Simulation summary

compound & symmetry & system & method & valence band maximum below the vacuum level [eV] \\
\hline
Cd2OS & Cm & (30-1) surface, ending in 2 Cd over CdO2S2, from the bulk band edges & HSE06 & 6.22 \\
tetragonal CdP$_2$ & - & (101) surface plane, terminated by CdP over P, from the bulk band edges & r²SCAN & 5.30 \\
Tl2Hg3S4 & C2/c & (001) surface, ending in Tl over S, from the bulk band edges & r²SCAN+rVV10 & 5.25 \\
NiSb2O6 & P42/mnm & (001) surface, ending in half a plane of NiO2 over SbO2, from the bulk band edges & HSE06 & 7.98 \\
SrSn2O3 & Pcca & (010) surface, ending in 2 Sn over 3 O, from the bulk band edges & r²SCAN+rVV10 & 5.61 \\
filled skutterudite UFe4P12 (310) surface & - & P-terminated, with 2 P, 2 Fe (out of UFe2), 2 P, P and P beneath, from the bulk band edges & r²SCAN & 5.15 \\
ScBiO$_4$ & P2/c & (010) surface plane, terminated by 2 O over Bi, from the bulk band edges & HSE06 & 8.26 \\
Zn3Mn3O8 & C2/m & (11-1) surface, ending in half a plane of Zn over 2 O, from the bulk band edges & r²SCAN & 4.55 \\